At the r2SCAN level, NaPt2Se3 in R-3m shows a volume of 23.1 Å³ per atom.

At the r2SCAN+D3(BJ)-ATM level, AgSSeY in Cmm2 (+0.75% uniaxial strain along [010]) shows a volume of 22.9 Å³ per atom.

According to PET-OMat-S (machine-learned potential), AgI₆LiPb₂ in R3 has a volume of 39.0 Å³ per atom.

At the PBEsol level, Na₂SbScSe₄ in P2/m shows a volume of 23.9 Å³ per atom.

At the HSE03 level, Si4GeC3 in P-43m (-1.6% biaxial strain in the (001) plane) shows a volume of 12.4 Å³ per atom.

According to PBEsol, CuFeI₄ in I4̄ (remark: not the ground state) has a volume of 34.1 Å³ per atom.

At the r2SCAN level, Cd2MgS2Te in Imm2 shows a volume of 27.6 Å³ per atom.

At the Hartree-Fock level, PbTi2O5 in C2 shows a volume of 12.7 Å³ per atom.

At the PBEsol level, GdScO2 in R-3m shows a volume of 17.0 Å³ per atom.

At the HSE06+D3(BJ) level, SSbScSeTe in Cm shows a volume of 25.3 Å³ per atom.

According to r2SCAN, AsBa₃H₃Mg₃Sb₂ in R3 has a volume of 24.8 Å³ per atom.

At the HSE06 level, AlInSc₄ in Amm2 shows a volume of 22.3 Å³ per atom.